Task: estimate the r²SCAN+rVV10 result for one N2 molecule in amorphous SnO₂ network (static structure, most stable location in one simulation box, center-to-nearest-atom distance in undisturbed glass: 1.88 Å, shortest contact: N···O 2.39 Å) (remark: a learned potential made the glass; for the intact gas, which may also react with the glass).
Answer: highest harmonic eigenfrequency of the guest with the glass immobilised 2470 cm^-1, 2nd highest guest harmonic frequency in the frozen-host approximation 330 cm^-1, harmonic wavenumber ν̃ of the 3rd highest guest mode in a rigid glass matrix 300 cm^-1, guest harm. vib. freq. (4th highest, glass fixed) 270 cm^-1, guest harm. vib. freq. (5th highest, glass fixed) 240 cm^-1 and guest harm. vib. freq. (6th highest, glass fixed) 230 cm^-1